Simulation summary

At the LAK level, In3AsSb2 in I-4m2, #119 (remark: doubtful: it includes the strain energy of another functional's geometry) shows a ΔE_f of -0.35 eV atom⁻¹. According to DFT (PBEsol), GaAlP2 in R3m has a ΔE_f of -0.49 eV atom⁻¹. At the DFT (PBEsol) level, Hf2GeSiO8 in I-4, #82 shows a ΔE_f of -2.98 eV atom⁻¹. At the rVV10 level, a freestanding sheet of GeBiSbTe4 in R3m, #160 (1 ML) shows a ΔE_f of -0.08 eV atom⁻¹.